DFT results

formula; space group; case; method; remark; result
BaCo₂N₂; -; (101) film, about 8 Å thick, orientation given in the ordered crystal's axes, with zinc in place of the outermost cobalt; WC; -; "density of states within about 0.2 eV of the Fermi level 0.392 states/eV per atom; spin polarisation near the Fermi level -7.78 %; largest spin moment on one atom 0.157 μB"
Co₃Si(001); Cmcm; d_slab = 10.9 Å; r²SCAN+rVV10; -; "density of states within about 0.2 eV of the Fermi level 0.519 states/eV per atom; largest spin moment on one atom 2.009 μB"
oP10-iron tetraboride(001); -; d_slab = 9.0 Å; GGA-PBEsol; -; "density of states within about 0.2 eV of the Fermi level 0.259 states/eV per atom; spin polarisation near the Fermi level -7.19 %; largest spin moment on one atom 0.810 μB"
Mg₂Au₃Bi(110); P4/mmm; d_slab = 9.4 Å; MS1; doubtful; density of states within about 0.2 eV of the Fermi level 0.285 states/eV per atom
Mg2Ga; P63/mmc; (0001) surface, 14.4 Å film; vdW-DF2; -; density of states within about 0.2 eV of the Fermi level 0.434 states/eV per atom
Ca₃AuIn₃Ge₂(10-10); P-62m; d_slab = 6.3 Å; r²SCAN; -; density of states within about 0.2 eV of the Fermi level 0.745 states/eV per atom
CaPt₆B₂(10-11); P6/mmm; d_slab = 14.4 Å; r²SCAN; -; density of states within about 0.2 eV of the Fermi level 0.377 states/eV per atom
Ta₅W₄Ru(110); P4/mmm; d_slab = 6.8 Å; GGA-PBEsol; -; density of states within about 0.2 eV of the Fermi level 1.004 states/eV per atom
MoRhCo₂(11-20); P3m1; d_slab = 5.3 Å; SOGGA; -; "density of states within about 0.2 eV of the Fermi level 1.315 states/eV per atom; spin polarisation near the Fermi level -37.23 %; largest spin moment on one atom 1.935 μB"
Ti₄C₂AsP(11-20); P-6m2; d_slab = 7.8 Å; LDA; -; density of states within about 0.2 eV of the Fermi level 0.445 states/eV per atom
Mg3Y3PtSi2; P-62m; (10-10) surface, 18.6 Å film; r²SCAN+SOC; -; density of states within about 0.2 eV of the Fermi level 0.372 states/eV per atom
HfTi₆Sn₄(10-11); R-3m; d_slab = 9.5 Å; HSE; -; density of states within about 0.2 eV of the Fermi level 0.603 states/eV per atom
Ti₃MoAl₂; P-3m1; -; r²SCAN+rVV10+SOC; -; density of states within about 0.2 eV of the Fermi level 0.395 states/eV per atom
Au₃Ag₂In₄(11-20); P3m1; d_slab = 6.7 Å; HSE; doubtful; density of states within about 0.2 eV of the Fermi level 0.389 states/eV per atom
Ti₃RhPt₂; -; (110) film, film thickness ca. 8 Å, Miller indices {110} referred to the underlying tetragonal lattice; optPBE-vdW; -; density of states within about 0.2 eV of the Fermi level 1.389 states/eV per atom
HfCu₂Si₂(100); I4/mmm; d_slab = 5.5 Å; HSE; doubtful; density of states within about 0.2 eV of the Fermi level 0.178 states/eV per atom
Zr₂VTe₄(001); C2/m; d_slab = 12.1 Å; r²SCAN; -; "density of states within about 0.2 eV of the Fermi level 0.427 states/eV per atom; spin polarisation near the Fermi level 30.33 %; largest spin moment on one atom 2.194 μB"
TiRu₅Si₄(101); P4/mmm; d_slab = 5.8 Å; r²SCAN+D3(BJ)-ATM; -; density of states within about 0.2 eV of the Fermi level 0.595 states/eV per atom
Ca₂NiCu; R3m; -; r²SCAN; -; density of states within about 0.2 eV of the Fermi level 0.661 states/eV per atom
V₂Mo₂Al₃(0001); R-3m; d_slab = 6.1 Å; AM05; -; density of states within about 0.2 eV of the Fermi level 0.946 states/eV per atom
TaNiB(001); Cmcm; d_slab = 7.6 Å; SG4; doubtful; density of states within about 0.2 eV of the Fermi level 0.638 states/eV per atom
Sr₃Mg₂Al₄(010); C2/m; d_slab = 4.8 Å; GGA-PBEsol; -; density of states within about 0.2 eV of the Fermi level 0.580 states/eV per atom
BaZn₂Si₂; I4/mmm; -; r²SCAN; -; density of states within about 0.2 eV of the Fermi level 0.171 states/eV per atom
MgY₂Sc; P4mm; -; GGA-PBEsol; -; "density of states within about 0.2 eV of the Fermi level 1.460 states/eV per atom; mean Fermi velocity 2.120 10⁵ m/s"
WRu₂Si; P4/mmm; -; LDA; -; "density of states within about 0.2 eV of the Fermi level 0.570 states/eV per atom; mean Fermi velocity 5.328 10⁵ m/s"
Pt₃Pd₇(100); C2/m; d_slab = 20.6 Å; r²SCAN; -; density of states within about 0.2 eV of the Fermi level 1.864 states/eV per atom
W₂RuPt; I4/mmm; -; GGA-PBEsol; -; "density of states within about 0.2 eV of the Fermi level 0.455 states/eV per atom; mean Fermi velocity 6.859 10⁵ m/s; shear modulus (Hill average) 178.4 GPa; Young's modulus (Hill average) 454.3 GPa; elastic constant C11 469.4 GPa; elastic constant C12 312.0 GPa"
Y₃Sn₇(010); Cmmm; d_slab = 13.1 Å; GGA-PBEsol; -; density of states within about 0.2 eV of the Fermi level 0.668 states/eV per atom
HfPd₂Au(110); P4/mmm; d_slab = 9.7 Å; r²SCAN; -; density of states within about 0.2 eV of the Fermi level 0.405 states/eV per atom
LaCoIrGe2; I-4m2; (100) surface, 4.1 Å film; r²SCAN+rVV10; -; density of states within about 0.2 eV of the Fermi level 0.742 states/eV per atom
ThCr2Si2-type NpFe₂Ge₂; -; -; GGA-PBEsol; doubtful; "density of states within about 0.2 eV of the Fermi level 2.425 states/eV per atom; spin polarisation near the Fermi level 75.17 %; largest spin moment on one atom 3.354 μB"
RuFeIr₃; -; (001) film, thickness: approx. 10 Å, indexing: ordered cell; r²SCAN; doubtful; "density of states within about 0.2 eV of the Fermi level 0.930 states/eV per atom; spin polarisation near the Fermi level -5.19 %; largest spin moment on one atom 3.040 μB"